DFT results

According to DFT-PBEsol, HfS₂ (hafnium(IV) sulfide) [No. 227] has a hole mass (harmonic mean over directions) of 0.387 m_e, a shear modulus (Hill average) of 31.06 GPa, a Young's modulus (Hill average) of 75.87 GPa, an elastic constant C11 of 74.75 GPa, an elastic constant C12 of 30.73 GPa and an elastic constant C44 of 39.12 GPa.
At the DFT-PBEsol level, CdCoMnSi [No. 99] (remark: without LO-TO splitting) shows a top optical phonon of 385 cm-1.
According to DFT-PBEsol, Al₃As₂GaSb₂ [No. 156] has an elastic constant C44 of 25.78 GPa, a Poisson's ratio (Hill average) of 0.277, a Vickers hardness (empirical estimate) of 4.689 GPa, a longitudinal speed of sound in a polycrystal of 4.808 km/s, a transverse speed of sound in a polycrystal of 2.668 km/s and an elastic Debye temperature of 299.1 K.
At the DFT-HSE06 level, a neutral O vacancy (site 6 of 6) in AlInMg₃O₆ [No. 160] (33-atom host supercell) shows a calculated widest gap near the Fermi level of 2.395 eV and a calculated gap between filled and empty levels of 2.395 eV.
According to DFT-PBEsol, a film, in (11-20) orientation, of Ca₂CuMg₂ (thickness t ≈ 8 Å (ordered-cell indices), Li substitution at the outermost Ca sites) has a work function of 3.44 eV.
According to DFT-PBEsol, a Rb-for-Cs substitution in Cs₂F₆NaW [No. 225] (1 of 6 replaced) (remark: doubtful: the average over energy may be far from the value at the Fermi level itself, and can even change the other way) has a density of states within about 0.4 eV of the Fermi level of 0.835 states/eV per atom.
At the r²SCAN+SOC level, a neutral Ca vacancy (site 2 of 3) in Ca₃Y [No. 129] (supercell size: 32 atoms, chemical potential limit: Ca-rich) (remark: doubtful: it includes the strain energy of another functional's geometry) shows a defect formation energy of 1.48 eV.
According to HISS, a (001) film of HfZrCuSi4 (about 7 Å thick (on the ordered crystal's own axes), with Zn for the outermost Cu) has a calculated band gap of 0.00 eV.
At the MACE-MPA-0 (machine-learned potential) level, CoMn₂Zn [No. 216] shows a bulk modulus of 134 GPa.
At the DFT-HSE06 level, the (110) surface of half-Heusler ZrIrAs [F-43m] (4.3 Å film) shows an ionization energy of 3.84 eV.
At the r²SCAN+rVV10 level, double perovskite Ba₂MoNiO₆ shows a net moment of 0.20 μB/atom.
At the DFT-r2SCAN level, a neutral N vacancy in N₂NaTa [No. 122] (32-site supercell, all Δμ = 0 relative to the elemental phases) shows a defect formation energy of 4.14 eV.
At the DFT-PBEsol level, V substituting for Fe (8-fold site) in Fe5Si3 [P63/mcm] (1 in 20) shows a lattice constant a of 6.640 Å, a lattice constant c of 4.636 Å, a mean distance from the doped site to its 8 nearest neighbours of 2.384 Å and a change in volume per atom of 1.189 %.
According to DFT-HSE06, a nanosheet of CoMoO₆Te [No. 18] (2 monolayers) (remark: not the ground state) has an ionization energy of 7.89 eV.
At the DFT (LDA) level, neutral antisite Ge on the Si sublattice (next to 3 Ge and 1 Si) in Ge₃Si₅ [No. 121] (supercell size: 64 atoms, chemical potential limit: Ge-rich) (remark: doubtful: it includes the strain energy of another functional's geometry) shows a defect formation energy of -0.02 eV.
At the DFT-r2SCAN level, a Fe-for-Rh substitution (11-fold site) in Rh₅SiZr [No. 123] (1 of 20 replaced) shows a density of states within about 0.4 eV of the Fermi level of 0.757 states/eV per atom, a spin polarisation near the Fermi level of -0.51 %, a net spin moment of the cell of 3.408 μB and a largest spin moment on one atom of 3.192 μB.